DFT results

Bi1 Ga1 Pd2 Ti2 (I-42d), neutral Ti(Bi), 24-atom supercell, referenced to the pure elements by r2SCAN => formation energy 2.02 eV
Al2 Cu4 Ni1 Ti1 (Pmmm), neutral Ni(Al) (next to 2 Al, 8 Cu and 2 Ti), 32-atom supercell, referenced to the pure elements by r²SCAN+rVV10 => formation energy 0.05 eV
Ge1 In1 S3, neutral V(In) in a sheet, 30-atom supercell, referenced to the pure elements by LDA (remark: doubtful: it includes the strain energy of another functional's geometry) => formation energy 1.82 eV
B1 Ca1 Ni3 Pd1 (P6/mmm), neutral V(Pd), 36-atom supercell, referenced to the pure elements by PBEsol => formation energy 1.66 eV
Au2 Ga2 Y1 (I4/mmm), neutral Y(Ga), 25-atom supercell, referenced to the pure elements by HSE06 (remark: doubtful: it includes the strain energy of another functional's geometry) => formation energy 0.22 eV
C4 Si3 Ta1 (Amm2), neutral V(Ta), 32-atom supercell, referenced to the pure elements by r2SCAN => formation energy 2.19 eV
Cd3 Cs1 Li1 O4 (Cm), neutral V(Cd) (site 1 of 3), 27-atom supercell, referenced to the pure elements by LDA (remark: doubtful: it includes the strain energy of another functional's geometry) => formation energy 5.20 eV
Li2 Mg1 N2 Zn1 (R3m), neutral V(Zn), 24-atom supercell, referenced to the pure elements by MACE-MPA-0 (machine-learned potential) => formation energy 2.14 eV
Ta2Sn3S2Se8 (P3m1), neutral Se vacancy (site 6 of 8), 45-atom cell, from the pure elements by HSE06+D3(BJ) (remark: doubtful: it includes the strain energy of another functional's geometry) => formation energy 1.75 eV
Ca1 La2 Ru1 (C2/m), neutral H(i), 24-atom supercell, referenced to the pure elements by r²SCAN+SOC => formation energy -0.80 eV
Al5 Co4 Ir1 (Cmmm), neutral V(Al) (next to 4 Co and 4 Ir), 40-atom supercell, referenced to the pure elements by r2SCAN (remark: doubtful: it includes the strain energy of another functional's geometry) => formation energy 2.72 eV
Nb8Rh (I4/mmm), neutral C interstitial, 27-atom cell, Rh-rich by SevenNet-l3i5 (machine-learned potential) => formation energy -0.19 eV
Ag1 Al2 Ti1 (P4mm), neutral V(Ag), 32-atom supercell, referenced to the pure elements by SevenNet-0 (machine-learned potential) => formation energy 0.95 eV
As3 In6 P1 Sb2 (P-4m2), neutral P(i), 24-atom supercell, referenced to the pure elements by r2SCAN => formation energy 2.25 eV
Ge4 Ir3 La2 Zn1 (C222), neutral V(La), 30-atom supercell, referenced to the pure elements by vdW-DF-C09 (remark: doubtful: it includes the strain energy of another functional's geometry) => formation energy 4.73 eV
WC-type ZrSe (P-6m2), neutral Se-on-Zr antisite, 54-atom cell, Se-rich by LDA (remark: doubtful: it includes the strain energy of another functional's geometry) => formation energy 0.89 eV